Simulation summary

WC predicts that WCo3Al2 (space group P4/mmm) has a D(E) averaged from about 0.4 eV below to about 0.4 eV above EF of 0.541 states/eV per atom. AM05 gives In6NbSbTe4 (space group C2/m) a D(E) averaged from about 0.4 eV below to about 0.4 eV above EF of 0.502 states/eV per atom. PBEsol predicts that V6GeSn5 (space group P3m1) (remark: doubtful) has a D(E) averaged from about 0.4 eV below to about 0.4 eV above EF of 0.838 states/eV per atom, an electron spin polarization in an energy window around EF of -4.81 % and a maximum local spin moment of 1.353 μB. r2SCAN+D3(BJ) predicts that Ca2AlF8 (space group C2/m) ([100]–[010] shear strain: +1.5%) has a D(E) averaged from about 0.4 eV below to about 0.4 eV above EF of 1.045 states/eV per atom, a strain energy per atom of 0.140 meV/atom and a shearing stress of 0.240 GPa. r2SCAN predicts that Ag3O2 (space group R-3m) has a D(E) averaged from about 0.4 eV below to about 0.4 eV above EF of 0.541 states/eV per atom and a max. Γ phonon freq. (computed cell) of 562.1 cm-1. TASK gives NTe2O (space group P-1) a D(E) averaged from about 0.4 eV below to about 0.4 eV above EF of 0.200 states/eV per atom. PBEsol gives Mg3Y6Cu2Ni (space group Cmmm) ((010) biaxial strain, ε = -1%) a D(E) averaged from about 0.4 eV below to about 0.4 eV above EF of 0.846 states/eV per atom, a strain energy per atom of 1.223 meV/atom and a mean biaxial stress (tension positive) of -0.824 GPa. LDA predicts that GaAl5P5Sb (space group P3m1) has a D(E) averaged from about 0.4 eV below to about 0.4 eV above EF of 0.054 states/eV per atom. AM05 predicts that AlCu (space group P21/m) has a D(E) averaged from about 0.4 eV below to about 0.4 eV above EF of 0.263 states/eV per atom, a Drude plasma energy ħω_p averaged over directions of 8.174 eV and a direction-averaged ρλ of 8.802 10⁻¹⁶ Ω m². PBEsol predicts that InGaSb2P4 (space group Amm2) has a D(E) averaged from about 0.4 eV below to about 0.4 eV above EF of 0.316 states/eV per atom and a max. Γ phonon freq. (computed cell) of 269.2 cm-1. HISS predicts that HfZrPt2Ga4 (space group Amm2) has a D(E) averaged from about 0.4 eV below to about 0.4 eV above EF of 0.270 states/eV per atom and a max. Γ phonon freq. (computed cell) of 262.4 cm-1. AM05 gives V2Ru2Co3Pt (space group Fmmm) a D(E) averaged from about 0.4 eV below to about 0.4 eV above EF of 0.994 states/eV per atom. HSE06 predicts that Al2InP3 (space group P6322) (-3.6% biaxial strain parallel to (10-10), zero out-of-plane strain) has a D(E) averaged from about 0.4 eV below to about 0.4 eV above EF of 0.202 states/eV per atom, a strain energy per atom of 38.87 meV/atom and a mean biaxial stress (tension positive) of -10.71 GPa. rVV10 gives W2OF8 (space group C2/m) a D(E) averaged from about 0.4 eV below to about 0.4 eV above EF of 0.490 states/eV per atom. HSE06 predicts that Ta8SiC3 (space group P-3m1) has a D(E) averaged from about 0.4 eV below to about 0.4 eV above EF of 0.269 states/eV per atom, a max. Γ phonon freq. (computed cell) of 642.0 cm-1 and a mixing energy relative to Ta2C and Ta2Si in the P-3m1 structure of 164.8 meV/atom. rVV10 predicts that HfWSi (space group Pnma) has a D(E) averaged from about 0.4 eV below to about 0.4 eV above EF of 0.405 states/eV per atom. PBEsol predicts that Ca5NbO6 (space group C2/m) (-1.2% uniaxial strain along [100]) has a D(E) averaged from about 0.4 eV below to about 0.4 eV above EF of 0.470 states/eV per atom, a strain energy per atom of 1.153 meV/atom and an applied uniaxial stress (σ > 0 for tension) of -2.357 GPa. r2SCAN+rVV10 predicts that antiperovskite ZnCo3N has a D(E) averaged from about 0.4 eV below to about 0.4 eV above EF of 0.608 states/eV per atom, an electron spin polarization in an energy window around EF of -48.81 % and a maximum local spin moment of 1.217 μB. r2SCAN+rVV10+SOC predicts that Hf3Cu2Ag (space group Cmm2) has a D(E) averaged from about 0.4 eV below to about 0.4 eV above EF of 0.502 states/eV per atom. HSE06 gives Ca2RhAgN (space group P4/mmm) a D(E) averaged from about 0.4 eV below to about 0.4 eV above EF of 0.328 states/eV per atom. optB86b-vdW predicts that Au4In2Sn3BiSb2 (space group I-42m) has a D(E) averaged from about 0.4 eV below to about 0.4 eV above EF of 0.443 states/eV per atom. r2SCAN predicts that Al2Co (space group P4/mmm) has a D(E) averaged from about 0.4 eV below to about 0.4 eV above EF of 0.393 states/eV per atom, a Drude plasma energy ħω_p averaged over directions of 5.878 eV, an intraband plasma frequency ωp (E ∥ ab) of 6.402 eV, a c-axis unscreened plasma energy of 4.656 eV, a direction-averaged ρλ of 11.10 10⁻¹⁶ Ω m² and a product of resistivity and electron mean free path in the ab plane of 9.329 10⁻¹⁶ Ω m². PBEsol predicts that MgZrRh (space group P4/nmm) has a D(E) averaged from about 0.4 eV below to about 0.4 eV above EF of 0.590 states/eV per atom. TM gives CTiV (space group P3m1) (SL with (m, n) = (1, 1)) a D(E) averaged from about 0.4 eV below to about 0.4 eV above EF of 0.834 states/eV per atom.